DFT results

With r2SCAN meta-GGA, we obtain for Hf$_2$ScSr$_3$O$_9$ [P$\bar{3}$m1] an electrons per atom (filled shells, Sc 3d) of 1.2, a band centre from the Fermi level (filled shells, Sc 3d) of -2.34 eV, an electrons per atom (filled shells, Hf 5d) of 1.8, a band centre from the Fermi level (filled shells, Hf 5d) of -2.89 eV, an electrons per atom (filled shells, O 2p) of 5.0 and a band centre from the Fermi level (filled shells, O 2p) of -1.74 eV.

With r2SCAN meta-GGA, we obtain for LaRuF6 [Fm-3m] an electrons per atom (filled shells, La 5d) of 0.9, a band centre from the valence band top (filled shells, La 5d) of -5.87 eV, an electrons per atom (filled shells, La 4f) of 0.2, a band centre from the valence band top (filled shells, La 4f) of -5.23 eV, an electrons per atom (filled shells, Ru 4d) of 6.0 and a band centre from the valence band top (filled shells, Ru 4d) of -2.30 eV.